Calculated properties

Crystal & Space group & Theory & Result \\
\hline
La$_{2}$Sc$_{2}$Sn$_{2}$N & I4/mmm, no. 139 & PET-MAD-S 1.6 (machine-learned potential) & bulk elastic modulus 58 GPa \\
LiNi$_{2}$IO$_{6}$ & R3, no. 146 & CAM-B3LYP & lowest zone-center optical phonon frequency (negative if imaginary) 173.7 cm⁻¹ \\